GFN1-xTB (tight binding) gives monoclinic SnGeSi4 (space group Cm) (+0.8% uniaxial strain along [100]) a total energy per atom referenced to zero strain of 0.571 meV atom⁻¹ and a uniaxial tensile stress (negative in compression) of 0.874 GPa.
DFT-PBEsol predicts that hexagonal ordered Ta0.5Nb0.5N (space group P-6) has a DOS near EF (about ±0.4 eV) of 0.132 states/eV per atom.